compound  symmetry  functional  shear modulus (Hill average) [GPa]  Young's modulus (Hill average) [GPa]  highest zone-centre vibration of the computed cell [cm⁻¹]  energy of mixing from CsLaCdTe3 and CsLaZnTe3 in the Cmcm structure [meV/atom]  Poisson's ratio (Hill average)  longitudinal speed of sound in a polycrystal [km/s]
orthorhombic Cs2La2ZnCdTe6  Amm2, #38  SevenNet-l3i5 (machine-learned potential)  6.39  16.64  156.7  0.760  0.302  2.122